Formula	Space group	Method	Result
triclinic C7H10FO7PS	P-1, triclinic	HSE	calculated Eg 5.43 eV
LaCr4Am3O12	Pm	r²SCAN+U shifted to the HSE06 gap	photon energy hν at the 1 per micron onset of direct absorption 2.85 eV; calculated absorption onset relative to the band gap 0.04 eV; photon energy hν at the 10 per micron onset of direct absorption 3.07 eV; direct absorption coefficient at 589 nm 0.00 per μm; η_max of an ideal 0.5 μm thick solar cell (direct transitions only) 6.5 %